DFT results

At the PBE0-D3(BJ)//ωB97X-D3(BJ) level, the gas-phase dissociative electron attachment e⁻ + EtCOMe → CH3CHC(O)CH3 + H⁻ (parent molecule: 2-butanone) (remark: not checked against measurements) shows a thermochemical threshold energy at 0 K of 3.07 eV.
According to rev-vdW-DF2, Br adatom on the Mo(110) surface with an initial N areal density of 8.0 nm⁻² (slab cell with a surface area of 1.12 nm²) (remark: this method missed its lab check on clean surfaces) has an adsorption energy (negative if bound) of -2.95 eV and a change in adsorption energy from the clean surface (positive if weaker) of 1.10 eV.
According to ωB97M-V/C-PCM//B3LYP-D4, the aqueous cleavage of the Si-N bond of Si(OSi(OH)3)(OH)2-NHSiH3 (a cluster model of nitride with silica on it) by HF2⁻ (3 further explicit waters, etchant at 1 mol/L, associative path) (remark: this method missed its lab check) has a Gibbs energy of the product complex relative to the separated reactants (25 °C) of -44.8 kJ/mol.
According to r2SCAN+rVV10, a free-standing (0001) film of 4 cation layers cut from hexagonal (P-3m1) La2O3 (Miller indices referred to a 3.9 × 3.9 × 6.1 Å cell, 2×2 surface cell, 3 H2O adsorbed per 53 Å² cell on each surface) (remark: not checked against measurements; the film left that phase as it relaxed, and what it became depends on the search; the phase may yet survive in DFT) has a mean bond length of OH bound to 4 cations (inside the film) of 2.71 Å and a mean Bader charge of OH bound to 4 cations (inside the film) of -0.78 e.
At the HSE06 level, a C atom (bonded to 3 Si at 1.86 to 1.88 Å and 1 Al at 2.12 Å; 2.9 Å from the defect's centre; 0.8 Å into the 4H-SiC from the interface at the C face (000-1) of 4H-SiC) at a C dangling bond (backed by three Si) (charge -1; 0.9 Å into the 4H-SiC from the interface at the C face (000-1) of 4H-SiC) in a stack of Al2O3 on a 4H-SiC(0001) substrate (remark: one small model of the interface) shows an intrinsic-atomic-orbital (IAO) charge of C (ground state) of -1.08 e.
According to r2SCAN-D4//rev-vdW-DF2, the sublimation 1/2 Ga2(C5H9O2)2(Et)4(s) → GaC9H19O2(g) (C5H9O2 has SMILES [O-]CC1CCCO1) (molecular crystal, space group P21/c, Z = 4 in the primitive cell, hypothetical structure based on the Al analogue) (remark: the same calculation in rev-vdW-DF2 missed its lab check on differences between like compounds) has a static sublimation energy (no vibrations) of 129.8 kJ/mol and a sublimation enthalpy at 298 K (estimated as the static energy minus 2RT) of 124.8 kJ/mol.
At the r2SCAN+rVV10//rev-vdW-DF2 level, the elementary step CH2N* + * → CH2* + N* on CoSi2(111) with Si termination (remark: the same calculation in rev-vdW-DF2 missed its lab check) shows an activation barrier from the adsorbed reactant of 1.93 eV.
According to HISS + one-dimensional multiphonon theory with HSE06 coupling, an oxygen vacancy (V_O) in cubic Y2O3 in Ia-3, cubic (μ_tot(q = +1) = 1 μB, μ_tot(q = 0) = 0 μB) (remark: other routes probably dominate; such values missed their lab check badly, and real capture can be far faster) has a direct multiphonon capture cross-section at 300 K (electron capture at charge +1) of 4.6e-15 cm².
According to r2SCAN, N at the coincidence interface of Ru(0001) with N-terminated wurtzite AlN(000-1) (most energetically favourable site, 1 impurity atom per 0.76 nm², cell matching 4:3, misorientation 30°, strain on AlN 0.5%/0.5%) (remark: an idealized interface, with no sites tried inside the AlN) has a shortest N-Ru distance from the solute of 1.93 Å, a Bader charge of the N solute of -0.93 e and a Voronoi volume of the N solute of 11.8 Å³.
According to r2SCAN + T-matrix, a cobalt-for-boron substitution (Co_B) in zinc-blende BN (q = -1, 3 unpaired spins) (remark: not checked against measurements; the defect's scattering is probably a little low; a weak resonance can come from the cell's size; leaves out scattering by the defect's spin or reorientation) has a resonant phonon-scattering frequency of 7.1 THz.
According to r2SCAN on r2SCAN+rVV10 geometries, a C atom (bonded to 2 H, O and C) of intact adsorbed BuOH on bare (100) face of TiN (surface concentration Γ = 0.86 nm⁻²) has a Bader charge of C (ground state) of 0.48 e.
According to rev-vdW-DF2, the reaction Co(CH2CHCH2)* → Co* + CH2CHCH2* on Co/Si-terminated CoSi(100) precovered with 8.5 SiCl per nm² (slab cell with a surface area of 1.17 nm²) (remark: this method missed its lab check on clean surfaces' barriers; the layer rearranges into a higher form than its reference, and a lower one may exist; the program warned about an electronic state; an adsorbed state may be short-lived; the search may have missed a lower arrangement of the layer; a lower path may have been missed; no saddle, and the path may rise further) has an energy of the proposed path's top above the separately adsorbed products of 0.39 eV.
According to ωB97M-V without VV10//ωB97X-D3(BJ), gaseous RuCl (name: ruthenium monochloride) (remark: not checked against measurements) has a mean static electronic polarizability of 7.57 Å³.
At the r2SCAN on r2SCAN+rVV10 geometries level, intact adsorbed SiH(NMe2)3 on amorphous Al2O3 with 7.2 F atoms/nm² (surface concentration Γ = 0.90 nm⁻²) (remark: one small patch, and a learned potential made the glass; the surface is metastable, as it has a lower form) shows a shift of the vacuum level by the adsorbate (relative to the adsorbate-free surface) of -1.56 eV.
At the PBEsol on rescaled r2SCAN geometries (VASP) level, Ti on C's site at the intrinsic stacking fault on (111) in C in Fd-3m (charge 0, relative to its site in the bulk) (remark: not checked against measurements) shows a site energy (0.3 Å from the fault's middle, in hexagonal stacking) of -0.635 eV and a site energy (1.8 Å from the fault's middle, in hexagonal stacking) of -0.071 eV.
According to harmonic transition-state theory on RPBE//rev-vdW-DF2, the elementary step CH3CH2CH3* + * → CH3CH2CH2* + H* on θ-CuAl2(001) with Al termination has a log10 of the backward rate constant in s⁻¹ (300 °C, per site at unit coverages) of 2.6 and a log10 of the reaction probability per collision from the gas (300 °C) of -16.8.
According to transition-state theory with Eckart tunneling on ωB97M-V//ωB97X-D3(BJ), the gas-phase silylation reaction Hf(CH3O)4 + Si2H6 → Hf(CH3O)3(SiH3) + SiH3OCH3 (remark: not checked against measurements) has a log10 of the rate constant in cm³ molecule⁻¹ s⁻¹ (100 °C, high-pressure limit) of -26.6, a log10 of the rate constant in cm³ molecule⁻¹ s⁻¹ (200 °C, high-pressure limit) of -24.1, a log10 of the rate constant in cm³ molecule⁻¹ s⁻¹ (300 °C, high-pressure limit) of -22.4 and a log10 of the rate constant in cm³ molecule⁻¹ s⁻¹ (400 °C, high-pressure limit) of -21.1.
At the r2SCAN-D4/SMD//B3LYP-D4 level, the aqueous reaction Si(OH)2(OSiH3)(CH=CH2) + H3PO4 → Si(OH)2(CH=CH2)(OP(O)(OH)2) + SiH3(OH) (undissociated molecules at 1 mol/L in pure water, no explicit solvent) (remark: checked against only a few measurements) shows a Gibbs energy of reaction at 25 °C of 9.9 kJ/mol.
At the CCSD(T)//ωB97X-D3(BJ) level, the gas-phase ligand exchange VCl4 + AlH3 → VHCl3 + AlH2Cl (remark: not checked against measurements) shows a reaction enthalpy at 298 K of -32.6 kJ/mol.
At the rev-vdW-DF2 level, BBB on tetragonal MoSi2(112) with Si termination shows a shortest bond from adsorbate B to surface Si of 1.94 Å, a shortest bond from adsorbate B to surface Mo of 2.41 Å and a longest B-B bond length within the adsorbate of 1.68 Å.
According to HSE06, an iron-for-indium substitution (Fe_In) in bixbyite In2O3 (charge +1, spin 2, on the In site with 6 O at a mean 2.19 Å, about C2 symmetry, nucleus: In with 6 O at 2.17 to 2.21 Å, 3.36 Å from the atom with the most spin, mean of 2 alike) (remark: the isotropic part lacks core polarization) has an isotropic ¹¹⁵In hyperfine coupling a of 3.34 MHz and an axial ¹¹⁵In hyperfine coupling b (A∥ = a + 2b) of 0.58 MHz.
At the r2SCAN level, an O atom (bonded to 3 In and 1 Zn; 3.75 Å from the defect) at interstitial H (charge -1; as H on metal; nearest metals In at 1.7 Å, In at 2.1 Å, Zn at 2.9 Å, Ga at 3.0 Å and In at 3.1 Å) in amorphous 4:2:3 indium-gallium-zinc oxide (remark: such values missed their lab check; a learned potential made the glass; usually not the lowest form at this charge) shows a quadrupole coupling C_Q of ¹⁷O of -3.33 MHz and a field-gradient asymmetry η of 0.86.
According to r2SCAN+rVV10, a full inhibitor layer of acetic acid (bound by AcOH + H* → C2H3O2* + H2) on dimerized Si(100)-(2×1) surface saturated with one H atom per dimer atom (grafting density 6.8 molecules/nm², 1.18 nm² simulation cell) (remark: this method missed its lab check on layers' densities and losses; this layer may not form) has a mean reaction energy per molecule of -0.75 eV and a reaction energy of putting back the most weakly held molecule of -0.79 eV.
According to r2SCAN, an O atom (bonded to 2 In and 1 Ga; 2.96 Å from the defect) at an O vacancy holding one H (charge +1; as H on metal; the missing O was bonded to 2 In and 1 Ga; nearest metals Ga at 1.8 Å, In at 2.6 Å, In at 2.6 Å, Ga at 2.9 Å and In at 3.6 Å) in amorphous In-Ga oxide (In:Ga = 3:1) (remark: such values missed their lab check; a learned potential made the glass) has a quadrupole coupling C_Q of ¹⁷O of 3.73 MHz and a field-gradient asymmetry η of 0.87.
According to HSE06 ΔSCF on r2SCAN+rVV10 geometries, an O atom (in CO2; bonded to C, and to Si of the surface; accepting an H bond from O) of reacted CO2 (turned into C2H3O2 (with CH3 from the slab, on Si)) on α-cristobalite SiO2(101) surface with 2.4 OSi(CH3)3 and 2.4 OH groups per nm² (surface concentration Γ = 0.61 nm⁻²) (remark: its lab check passed, but had no case like this; one of several forms of this termination; other products may be lower) has a core-level O 1s binding energy (from the vacuum level of the adsorbate-free surface, calibrated to one measured line) of 538.02 eV and a core-level O 1s binding-energy shift (relative to the substrate's own line) of 0.79 eV.
At the r2SCAN+rVV10 on rescaled rev-vdW-DF2 geometries level, the Ni/Si-terminated NiSi(010) slab with C substituted for one of its top-layer Si atoms (axes chosen so that b < a < c) (remark: the same calculation in rev-vdW-DF2 missed its lab check on pure metals) shows a substitution energy (C taken from gaseous CH4 minus 2 H2, Si returned to solid Si) of 3.65 eV and a segregation energy (from the like site 5.0 Å deep, negative if this site is favored) of -0.73 eV.
At the rev-vdW-DF2 with HSE06 band edges level, a scandium-for-hafnium substitution (Sc_Hf) in monoclinic HfO2 (each chemical potential set to the energy per atom of the pure element) (remark: not checked against measurements) shows a formation energy with Fermi level in mid gap of 0.66 eV and a most stable charge with Fermi level in mid gap of -1 e.
At the HSE06 level, a vacancy of Zn in InGaZnO4 in P2/m (with its cations ordered, net spin 1 μB at charge -1 and 0 μB at charge -2) (remark: one charge is never the lowest (negative U); such energies were too low in their lab check) shows a vertical emission energy if radiative (electron capture at charge -1) of 0.79 eV, a vertical photoionization energy (electron release from charge -2) of 2.65 eV, a vertical emission energy if radiative (hole capture at charge -2) of 0.37 eV and a vertical photoionization energy (hole release from charge -1) of 2.23 eV.
At the rev-vdW-DF2//r2SCAN+rVV10 level, the reaction Hf(NMe2)4 → C8H23HfN4* + H* (by C-H scission; Hf(NMe2)4 = tetrakis(dimethylamido)hafnium) at a full inhibitor layer of hexanethiol (bound by HexSH → C6H13S* + ½ H2; 6.1 per nm²), less one molecule per cell, on bare Cu(111) slab (in-plane cell area 1.48 nm²) (remark: not checked against measurements; a structure isn't fully relaxed; a surface atom is drawn up, over an unknown barrier; from a constrained structure, not a true saddle; includes a rearrangement of the surface; the inhibitors move aside, over an unknown barrier) shows a transition-state energy (relative to the separated reactants) of 2.62 eV and an activation barrier (from the adsorbed state) of 3.14 eV.
According to r2SCAN (VASP), Zr_Si at the (111) intrinsic stacking fault in SiC in F-43m, cubic (q = 0) has a relaxation volume (far from the fault) of 10.9 Å³.
At the r2SCAN level, an additional silver atom in the amorphous Ta40W35Si25 matrix (initial guess: largest voids, structure relaxed, mean across sites) (remark: a learned potential made the glass) shows a Bader charge of Ag (at the easiest hop's saddle) of -0.82 e, a Bader volume of Ag (at the easiest hop's saddle) of 17.7 Å³, a magnetic moment of Ag (at the easiest hop's saddle) of 0.0 μB and a distance from Ag to its nearest atom (at the easiest hop's saddle) of 2.36 Å.
At the a mean-field microkinetic model on RPBE//rev-vdW-DF2 (worse than guessing on published processes) level, ABC-type thermal ALD of Ru on Ru(0001) (A = RuCl4, B = O2, C = CH3OH) (doses: 10 Pa for 2 s then 100 Pa for 10 s then 100 Pa for 10 s, with 5 s purges) (remark: this model missed its lab check; etching; that may be false, as this functional puts deposition too far uphill; etching may be this functional's error) shows a net Ru growth per cycle (400 °C) of -2.9 atoms/nm².